KAuS5 (Ibam) by r²SCAN → effective electron mass in the b direction 0.63 mₑ, electron effective mass along [001] 0.85 mₑ, m_e*[100] 5.9 mₑ